Within transition-state theory on HSE06-D3(BJ)//r2SCAN+rVV10, the reaction HfCp2Cl2 → Hf(C5H5)2Cl* + Cl* (HfCp2Cl2 = dichlorobis(cyclopentadienyl)hafnium) on hydroxylated monoclinic ZrO2(-111), with 4.5 bridging OH per nm² (1.33 nm² cell, gas at 10 Pa) (remark: r2SCAN+rVV10 missed its lab check on sticking probabilities; includes a rearrangement of the surface) is found to have a Arrhenius activation energy of the reaction from the adsorbed state (250 °C) of 0.18 eV, a log10 of the rate constant of the reaction from the adsorbed state in s⁻¹ (250 °C) of 10.6 and a log10 of the forward rate per site in s⁻¹, ignoring the reverse reaction (250 °C) of 4.1.
The reaction APTES → SiC9H23NO3* (in which the surface's N-Si bond parts; APTES = (3-aminopropyl)triethoxysilane) on amorphous Si3N4 with 4.3 NH2 and 4.3 NH per nm² (1.16 nm² cell, gas at 10 Pa) was studied in transition-state theory on rev-vdW-DF2//r2SCAN+rVV10 (remark: this method missed its lab check on sticking probabilities; crowded by its periodic images; its edge-sharing tetrahedra may be unusually reactive; one patch of a glass that a learned potential made; the slab has a lower form; with estimated vibrations), where its Arrhenius activation energy of the reaction from the adsorbed state (250 °C) equals 1.48 eV, its log10 of the rate constant of the reaction from the adsorbed state in s⁻¹ (250 °C) equals 0.2 and its log10 of the forward rate per site in s⁻¹, ignoring the reverse reaction (250 °C) equals -5.4.
Within transition-state theory on optB88-vdW//r2SCAN+rVV10, the reaction Ru(tmm)(CO)3 → Ru(tmm)(CO)2* + CO (Ru(tmm)(CO)3 = tricarbonyl(trimethylenemethane)ruthenium) at a full inhibitor layer of acetic acid (bound by AcOH + OH* → C2H3O2* + H2O; 3.9 per nm²) on amorphous Ta₂O₅ surface bearing 4.7 OH groups per nm² (A = 1.27 nm², P = 10 Pa) (remark: not checked against measurements; an unconfirmed saddle; one patch of a glass that a learned potential made; the reference layer relaxed to a lower form; the slab has a lower form; with estimated vibrations) is found to have a Arrhenius activation energy of the reaction from the adsorbed state (250 °C) of 1.62 eV, a log10 of the rate constant of the reaction from the adsorbed state in s⁻¹ (250 °C) of -2.5, a log10 of the reverse rate constant in s⁻¹ (250 °C) of 9.3 and a log10 of the reaction probability per collision (250 °C) of -11.2.
The reaction O-H* + Ru(tmm)(CO)3 → O-Ru(CO)3(tmm·H)* (Ru(tmm)(CO)3 = tricarbonyl(trimethylenemethane)ruthenium) on amorphous HfO₂ surface bearing 6.7 OH groups per nm² (A = 1.19 nm², P = 10 Pa) was studied in transition-state theory on HSE06-D3(BJ)//r2SCAN+rVV10 (remark: r2SCAN+rVV10 missed its lab check on sticking probabilities; one patch of a glass that a learned potential made), where its Arrhenius activation energy of the reaction from the adsorbed state (250 °C) equals 1.42 eV, its log10 of the rate constant of the reaction from the adsorbed state in s⁻¹ (250 °C) equals -2.4, its log10 of the reverse rate constant in s⁻¹ (250 °C) equals 3.8 and its log10 of the forward rate per site in s⁻¹, ignoring the reverse reaction (250 °C) equals -6.0.
The reaction OH* + MeSH → SMe* + H2O (MeSH = methanethiol) on amorphous SiO₂ surface bearing 4.1 OH groups per nm² (A = 1.45 nm², P = 10 Pa) was studied in transition-state theory on ωB97M-V//r2SCAN+rVV10 (remark: r2SCAN+rVV10 missed its lab check on sticking probabilities; one patch of a glass that a learned potential made; the adsorbed and transition states count from slightly different forms of the surface; the reference surface relaxed to a lower form; the slab has a lower form), where its Arrhenius activation energy of the reaction from the adsorbed state (250 °C) equals 1.91 eV and its log10 of the rate constant of the reaction from the adsorbed state in s⁻¹ (250 °C) equals -7.6.
The reaction [C4H10O3P]* + Mo(PhEt)2 → [C4H10O3P]Mo(PhEt)* + PhEt (Mo(PhEt)2 = bis(ethylbenzene)molybdenum) at a full inhibitor layer of butylphosphonic acid (bound by BuPO3H2 + OH* → PC4H10O3* + H2O; 5.4 per nm²), less one molecule per cell, on amorphous Al2O3 with 7.2 OH per nm² (1.11 nm² cell, gas at 10 Pa) was studied in transition-state theory on rev-vdW-DF2//r2SCAN+rVV10 (remark: not checked against measurements; crowded by its periodic images; from a constrained structure, not a true saddle; one patch of a glass that a learned potential made; the products lie above the transition state; the reference layer relaxed to a lower form; the slab has a lower form; with estimated vibrations), where its Arrhenius activation energy of the reaction from the adsorbed state (250 °C) equals 2.64 eV and its log10 of the rate constant of the reaction from the adsorbed state in s⁻¹ (250 °C) equals -13.2.
Within transition-state theory on r2SCAN+rVV10, the reaction SiH3(NiPr2) → SiH2(NiPr2)* + H* (SiH3(NiPr2) = (diisopropylamino)silane) at a full inhibitor layer of aniline (bound by aniline → C6H6N* + ½ H2; 2.6 per nm²) on bare molybdenum(110) (A = 1.54 nm², P = 10 Pa) (remark: not checked against measurements; with estimated vibrations) is found to have a Arrhenius activation energy of the reaction from the adsorbed state (250 °C) of 1.41 eV, a log10 of the prefactor of the reaction from the adsorbed state in s⁻¹ (250 °C) of 12.0, a log10 of the rate constant of the reaction from the adsorbed state in s⁻¹ (250 °C) of -1.6 and a log10 of the reaction probability per collision (250 °C) of -14.6.
The reaction O-H* + Ru(EtCp)2 → O-Ru(EtCp)* + EtCpH (Ru(EtCp)2 = bis(ethylcyclopentadienyl)ruthenium) at a full inhibitor layer of bis(dimethylamino)dimethylsilane (bound by SiMe2(NMe2)2 + 2 H* → SiC4H13N* + C2H7N; 2.0 per nm²), less one molecule per cell, on W native oxide, modeled as a-WO₃ with 4.1 OH/nm² (A = 1.46 nm², P = 10 Pa) was studied in transition-state theory on rev-vdW-DF2//r2SCAN+rVV10 (remark: not checked against measurements; from a constrained structure, not a true saddle; one patch of a glass that a learned potential made; with estimated vibrations), where its Arrhenius activation energy of the reaction from the adsorbed state (250 °C) equals 1.98 eV, its log10 of the rate constant of the reaction from the adsorbed state in s⁻¹ (250 °C) equals -5.9, its log10 of the reverse rate constant in s⁻¹ (250 °C) equals 12.4 and its log10 of the reaction probability per collision (250 °C) equals -15.5.
The reaction HfCp(NMe2)3 → C11H22HfN3* + H* (by C-H scission; HfCp(NMe2)3 = (cyclopentadienyl)tris(dimethylamido)hafnium) at a full inhibitor layer of benzenethiol (bound by PhSH → C6H5S* + ½ H2; 5.4 per nm²), less one molecule per cell, on bare copper(111) (A = 1.48 nm², P = 10 Pa) was studied in transition-state theory on optB88-vdW//r2SCAN+rVV10 (remark: not checked against measurements; a higher saddle may lie on the way; a surface atom is drawn up, over an unknown barrier; an unconfirmed saddle; with estimated vibrations), where its Arrhenius activation energy of the reaction from the adsorbed state (250 °C) equals 2.60 eV, its log10 of the rate constant of the reaction from the adsorbed state in s⁻¹ (250 °C) equals -12.4 and its log10 of the reaction probability per collision (250 °C) equals -24.2.
The reaction CH3O3S* + H2 → MeSO3H + H* at a full inhibitor layer of methanesulfonic acid (bound by MeSO3H → CH3SO3* + ½ H2; 5.7 per nm²) on bare ruthenium(0001) (A = 1.57 nm², P = 10 Pa) was studied in transition-state theory on optB88-vdW//r2SCAN+rVV10 (remark: r2SCAN+rVV10 missed its lab check on layers' densities and losses; a higher saddle may lie on the way; the reference surface relaxed to a lower form), where its Arrhenius activation energy of the reaction from the adsorbed state (250 °C) equals 1.36 eV, its log10 of the rate constant of the reaction from the adsorbed state in s⁻¹ (250 °C) equals -0.2, its log10 of the reverse rate constant in s⁻¹ (250 °C) equals 12.5 and its log10 of the reaction probability per collision (250 °C) equals -14.6.
Within transition-state theory on r2SCAN+rVV10, the reaction Hf(MeCp)2Me(OMe) → Hf(MeCp)2(OMe)* + Me* (Hf(MeCp)2Me(OMe) = methoxo(methyl)bis(methylcyclopentadienyl)hafnium) at a full inhibitor layer of (dimethylamino)trimethylsilane (bound by SiMe3(NMe2) → SiC5H14N* + ½ H2; 2.0 per nm²), less one molecule per cell, on bare W(110) (1.48 nm² cell, gas at 10 Pa) (remark: not checked against measurements; from a constrained structure, not a true saddle; with estimated vibrations) is found to have a Arrhenius activation energy of the reaction from the adsorbed state (250 °C) of 0.16 eV, a log10 of the prefactor of the reaction from the adsorbed state in s⁻¹ (250 °C) of 13.1, a log10 of the rate constant of the reaction from the adsorbed state in s⁻¹ (250 °C) of 11.5, a log10 of the reverse rate constant in s⁻¹ (250 °C) of 8.0 and a log10 of the forward rate per site in s⁻¹, ignoring the reverse reaction (250 °C) of 4.1.
Within transition-state theory on optB88-vdW//r2SCAN+rVV10, the reaction Ru(PhEt)(Et-chd) → Ru(PhEt)* + Et-chd* (Ru(PhEt)(Et-chd) = (1-ethyl-1,4-cyclohexadiene)(ethylbenzene)ruthenium) at a full inhibitor layer of 3-hexyne (bound by hexyne → C6H9* + ½ H2; 2.8 per nm²), less one molecule per cell, on bare TiN(100) surface (A = 1.78 nm², P = 10 Pa) (remark: not checked against measurements; a spectator ligand has slipped on or left its metal; from a constrained structure, not a true saddle; with estimated vibrations) is found to have a Arrhenius activation energy of the reaction from the adsorbed state (250 °C) of 2.14 eV, a log10 of the rate constant of the reaction from the adsorbed state in s⁻¹ (250 °C) of -6.7, a log10 of the reverse rate constant in s⁻¹ (250 °C) of -12.2 and a log10 of the reaction probability per collision (250 °C) of -15.1.